1T-SnSe2 (P-3m1), sheet, 4 layers
functional: PBE+D3(BJ)
E_vac − E_CBM: 5.26 eV
measured: SnSe2 (P-3m1): electron affinity 5.18 eV (n-type)

orthorhombic W-Nb compound WNb (#65)
functional: GGA-PBE
unit cell dimension a: 3.236 Å
lattice parameter b: 4.559 Å
lattice constant c: 4.585 Å
density ρ: 13.59 g cm⁻³
average nearest-neighbor distance: 2.795 Å
shortest interatomic distance: 2.795 Å

orthorhombic TiSiO4 (titanium orthosilicate) (#65)
functional: SevenNet-l3i5 (machine-learned potential)
formation enthalpy: -2.77 eV/atom

cubic Li-Pd-Ga compound LiPdGa2 (#225), neutral vacant Pd site, 32-atom supercell, referenced to the pure elements
functional: GGA-PBEsol
energy of formation: 2.34 eV